First-principles data

rhombohedral ScVO3 in R3c, rhombohedral
functional: r²SCAN+D3(BJ)-ATM
electronic density of states near the Fermi level (within about 0.4 eV): 0.259 states/eV per atom
spin polarisation near the Fermi level: 100 %
highest spin moment of any atom: 1.613 Bohr magnetons
ΔH_mix relative to V2O3 (R-3c) and Sc2O3 (R-3c): 17.15 meV per atom

tetragonal BaSrMg2Si2 in P4mm, tetragonal
functional: optB88-vdW
electronic density of states near the Fermi level (within about 0.4 eV): 0.150 states/eV per atom

cubic Ba3MgO in Pm-3m, cubic
functional: OFR2
electronic density of states near the Fermi level (within about 0.4 eV): 0.928 states/eV per atom

tetragonal Ba4Sc4As3P in I4mm, tetragonal
functional: HISS
electronic density of states near the Fermi level (within about 0.4 eV): 0.470 states/eV per atom
ΔH_mix relative to BaScAs (P4/nmm) and BaScP (P4/nmm): 1.506 meV per atom

orthorhombic Re2FeAl in Pmmm, orthorhombic
functional: optB88-vdW
electronic density of states near the Fermi level (within about 0.4 eV): 0.851 states/eV per atom
spin polarisation near the Fermi level: 7.87 %
highest spin moment of any atom: 1.041 Bohr magnetons

tetragonal FeNi2HgN in P4/mmm, tetragonal
functional: DFT-LDA
electronic density of states near the Fermi level (within about 0.4 eV): 0.933 states/eV per atom
spin polarisation near the Fermi level: -27.52 %
highest spin moment of any atom: 1.952 Bohr magnetons

tetragonal RuSn2 in I4/mcm, tetragonal
functional: GAM
electronic density of states near the Fermi level (within about 0.4 eV): 0.782 states/eV per atom

Ba4CuPdO6 in C2/m
functional: mTASK
electronic density of states near the Fermi level (within about 0.4 eV): 0.147 states/eV per atom

trigonal AsP in P-3m1, trigonal
functional: r²SCAN+D4
electronic density of states near the Fermi level (within about 0.4 eV): 0.091 states/eV per atom

orthorhombic FeCoB in Ima2, orthorhombic
functional: HSE06 hybrid DFT
electronic density of states near the Fermi level (within about 0.4 eV): 0.311 states/eV per atom
spin polarisation near the Fermi level: -37.02 %
highest spin moment of any atom: 3.186 Bohr magnetons

cubic PdZnAs in F-43m, cubic
functional: GGA-PBEsol
electronic density of states near the Fermi level (within about 0.4 eV): 0.343 states/eV per atom
maximum phonon frequency at Γ (simulation cell): 202.0 cm^-1

orthorhombic CaZr2Ir2 in Fmmm, orthorhombic
functional: AM05
electronic density of states near the Fermi level (within about 0.4 eV): 0.658 states/eV per atom

TiSn5In2O2 in I4/mmm
functional: GGA-PBEsol
electronic density of states near the Fermi level (within about 0.4 eV): 0.551 states/eV per atom
isotropic shear modulus μ (Hill approximation): 8.49 GPa
modulus of elasticity (Hill average): 24.30 GPa
maximum phonon frequency at Γ (simulation cell): 603.2 cm^-1
Poisson's ratio from the Hill-averaged bulk and shear moduli: 0.432
longitudinal sound velocity v_l (polycrystalline): 3.250 km/s

monoclinic Hf2AlSi2 in C2/m, monoclinic
functional: SOGGA
electronic density of states near the Fermi level (within about 0.4 eV): 0.399 states/eV per atom

triclinic Zn3Al in P-1, triclinic
functional: vdW-DF-cx
remark: doubtful: it relaxed to a cell whose proportions differ from the given one's by over 8%
electronic density of states near the Fermi level (within about 0.4 eV): 0.283 states/eV per atom

WGe5C6 in C222, at 12 GPa
functional: GFN1-xTB (tight binding)
electronic density of states near the Fermi level (within about 0.4 eV): 0.358 states/eV per atom

tetragonal Ag2CuAl in P4/mmm, tetragonal
functional: HISS
electronic density of states near the Fermi level (within about 0.4 eV): 0.243 states/eV per atom
maximum phonon frequency at Γ (simulation cell): 254.8 cm^-1

tetragonal Ru2Rh4In5Ga in I4mm, tetragonal, [110] axis strained uniaxially by +3%
functional: r²SCAN+rVV10
electronic density of states near the Fermi level (within about 0.4 eV): 0.390 states/eV per atom
energy relative to the unstrained structure: 6.606 meV per atom
uniaxial stress σ (positive in tension): 4.285 GPa

L12-ordered Au3Cu
functional: GGA-PBEsol
electronic density of states near the Fermi level (within about 0.4 eV): 0.277 states/eV per atom

trigonal LiHfSe2 in P-3m1, trigonal
functional: SCAN+rVV10
electronic density of states near the Fermi level (within about 0.4 eV): 0.350 states/eV per atom

Ba3LaO4 in C2/m
functional: DFT-LDA
electronic density of states near the Fermi level (within about 0.4 eV): 0.235 states/eV per atom

trigonal Ti2CO in P-3m1, trigonal
functional: DFT-LDA
electronic density of states near the Fermi level (within about 0.4 eV): 0.469 states/eV per atom

monoclinic Mg2TaO3 in C2/m, monoclinic
functional: HSE06 hybrid DFT
electronic density of states near the Fermi level (within about 0.4 eV): 0.233 states/eV per atom

monoclinic HfTaNbC2 in C2, monoclinic
functional: GGA-PBEsol
electronic density of states near the Fermi level (within about 0.4 eV): 0.323 states/eV per atom
maximum phonon frequency at Γ (simulation cell): 702.1 cm^-1
ΔH_mix relative to HfNb2C2 (Immm) and HfTa2C2 (Immm): -1.873 meV per atom